Computed values

compound, case, method, remark, mean reaction energy between zero coverage and this coverage [eV]
initially unpassivated 4H-SiC(11-20) with 18.6 nm⁻² adsorbed F, "reaction F(g) → F(surface), cell area 1.07 nm²", r2SCAN+rVV10, "this method missed its lab check on metals; a rebuilt layer, which a real surface needn't reach", -5.11